{"formula": "AuHfSc", "sg": "C2/m, No. 12", "xc": "r²SCAN", "width of the hyperbolic frequency range [eV]": 0.00, "⟨ε2^inter⟩ (800–2500 nm)": 37}
{"formula": "CuIrMg", "sg": "Imma, No. 74", "xc": "r²SCAN", "ρ × λ (worst axis) [×10⁻¹⁶ Ω m²]": 17.9, "current spin polarization [%]": 21}
{"formula": "Pt₂CoHf₆", "sg": "Amm2, No. 38", "xc": "r²SCAN", "number of electrons in occupied 5d states per Hf atom": 3.0, "Hf 5d-band center vs. EF (occupied states) [eV]": -2.17, "number of electrons in occupied 3d states per Co atom": 7.9, "Co 3d-band center vs. EF (occupied states) [eV]": -2.42, "number of electrons in occupied 5d states per Pt atom": 8.8, "Pt 5d-band center vs. EF (occupied states) [eV]": -4.11}
{"formula": "OsNiNpU", "sg": "F4̄3m, No. 216", "xc": "r²SCAN", "minimum neptunium–nickel bond distance d_min [Å]": 2.76, "minimum uranium–neptunium bond distance d_min [Å]": 2.76, "minimum uranium–osmium bond distance d_min [Å]": 2.76}
{"formula": "hexagonal Al₂BaO₄", "sg": "P6₃, No. 173", "xc": "r²SCAN", "band gap pressure coefficient [meV/GPa]": 47.0, "computed band-gap deformation potential dE_g/d ln V [eV]": -4.32, "computed direct band gap deformation potential ∂Eg,dir/∂ln V [eV]": -4.65, "bulk modulus of elasticity [GPa]": 92.0}
{"formula": "Ru₅Ti₂B₄", "sg": "Pbam, No. 55", "xc": "r²SCAN", "number of electrons in occupied 3d states per Ti atom": 2.7, "Ti 3d-band center vs. EF (occupied states) [eV]": -2.81, "number of electrons in occupied 4d states per Ru atom": 7.2, "Ru 4d-band center vs. EF (occupied states) [eV]": -3.80, "number of electrons in occupied 2p states per B atom": 2.4, "B 2p-band center vs. EF (occupied states) [eV]": -5.17}
{"formula": "PdCeCsS₃", "sg": "P2₁/m, No. 11", "xc": "HSE06", "computed E_gap [eV]": 0.00}
{"formula": "PaBa₂RbO₅", "sg": "Immm, No. 71", "xc": "HSE06", "computed E_gap [eV]": 4.47}
{"formula": "Fe₂CaO₄", "sg": "I4₁/amd, No. 141", "xc": "r2SCAN+U", "minimum iron–oxygen bond distance d_min [Å]": 2.05, "minimum calcium–oxygen bond distance d_min [Å]": 2.18}
{"formula": "SnBi₃K₃O₈", "sg": "R3̄m, No. 166", "xc": "r2SCAN shifted to the HSE06 gap", "computed absorption threshold measured from the band-gap energy [eV]": 1.08, "direct-transition absorption onset at α = 10 × 10⁴ cm⁻¹ [eV]": 3.94, "linear absorption coefficient (direct transitions, 589 nm) [per μm]": 0.00, "maximum theoretical PV efficiency for a 0.5-micrometer-thick absorber (direct absorption only) [%]": 1.8}
{"formula": "SrBaRb₂Cl₆", "sg": "P2₁/c, No. 14", "xc": "r2SCAN+rVV10", "minimum strontium–chlorine bond distance d_min [Å]": 2.87, "minimum barium–chlorine bond distance d_min [Å]": 3.03, "minimum rubidium–chlorine bond distance d_min [Å]": 3.24}
{"formula": "Ta10W", "sg": "C2/m", "xc": "r²SCAN", "remark": "metallic, and in good metals electrons carry most of the heat", "ratio of bulk to shear moduli (K/G)": 3.04, "longitudinal wave velocity [km/s]": 4.24, "transverse sound velocity [km/s]": 2.03, "Debye velocity [km/s]": 2.28, "Debye temperature (ΘD) [K]": 260, "minimum lattice thermal conductivity κ_min [W/(m K)]": 0.68}
{"formula": "Zr12Zn3In", "sg": "P4/mmm", "xc": "r²SCAN", "C11 [GPa]": 145, "C12 [GPa]": 74.7, "C13 [GPa]": 74.3, "C33 [GPa]": 144, "C44 [GPa]": 63.1, "C66 [GPa]": 64.4}
{"formula": "AlPd₆Sc₅", "sg": "Immm, No. 71", "xc": "r²SCAN", "atomic volume [Å³/atom]": 17.2}
{"formula": "Ru₂Sm₂O₇ pyrochlore", "xc": "r²SCAN", "mean atoms-in-molecules (AIM) basin volume for Sm [Å3]": 14.6, "mean atoms-in-molecules (AIM) basin volume for Ru [Å3]": 11.2, "mean atoms-in-molecules (AIM) basin volume for O [Å3]": 12.1}
{"formula": "cubic double perovskite OsHoBa₂O₆", "xc": "r²SCAN", "electron density-of-states effective mass [mₑ]": 1.5, "effective conduction band density of states (300 K) [cm⁻³]": 4.6e+19, "energy offset of the next same-spin conduction band [eV]": 0.63, "mh* [mₑ]": 2.1, "m*_DOS,h [mₑ]": 3.2, "VB effective density of states at 300 K [cm⁻³]": 1.4e+20}